First-principles data

- La2AcTaNb2O12 (space group Cmc21): r²SCAN ρ_calc 7.08 g/cm3, decomposition energy (negative if stable) 23 meV atom⁻¹, cohesive energy per atom 7.12 eV per atom